First-principles data

At the PBEsol on rescaled r2SCAN geometries level, (110) cleavage of TaN (space group Fm$\bar{3}$m, #225) (cleaved between atomic layers 1.55 Å apart, each surface terminated by both Ta and N) (remark: not checked against measurements; may be of another magnetic state; in r2SCAN the structure is unstable, or nearly so, even before it's strained) shows a maximum traction under rigid separation (estimated at the r2SCAN peak-traction opening) of 40.5 GPa.
According to PBEsol on rescaled r2SCAN geometries, (100) cleavage of TaKO$_3$ (space group Pm$\bar{3}$m, #221) (cubic perovskite, interplanar spacing 2.00 Å at the cleavage plane, asymmetric termination with K+O on one face and Ta+O on the other) (remark: not checked against measurements) has a maximum traction under rigid separation (estimated at the r2SCAN peak-traction opening) of 27.1 GPa.
At the r2SCAN level, (001) cleavage of Bi$_2$O$_2$Se (space group I4/mmm, #139) (anti-ThCr2Si2-type structure, cut between atomic planes 1.81 Å apart, with Se outermost on one side and Bi on the other) (remark: not checked against measurements) shows a σ$_{max}$ of the rigid traction–separation curve of 15.0 GPa and a crack opening at the maximum of the traction–separation curve of 0.91 Å.
According to r2SCAN+rVV10 on r2SCAN geometries, (111) cleavage of AlP (space group F$\bar{4}$3m, #216) (complementary Al- and P-terminated surfaces, initial interplanar distance 2.37 Å at the cleavage plane) (remark: not checked against measurements) has a maximum traction under rigid separation (estimated at the r2SCAN peak-traction opening) of 22.4 GPa.
According to r2SCAN+rVV10 on r2SCAN geometries, cleavage on the (0001) plane of ZnO (space group P63mc) (wurtzite structure, cut between atomic planes 1.98 Å apart, with Zn outermost on one side and O on the other) (remark: not checked against measurements) has a maximum traction under rigid separation (estimated at the r2SCAN peak-traction opening) of 30.5 GPa.
According to r2SCAN+rVV10 on r2SCAN geometries, (111) cleavage of PbSe (space group Fm$\bar{3}$m, #225) (complementary Se- and Pb-terminated surfaces, initial interplanar distance 1.78 Å at the cleavage plane) (remark: not checked against measurements) has a maximum traction under rigid separation (estimated at the r2SCAN peak-traction opening) of 14.1 GPa.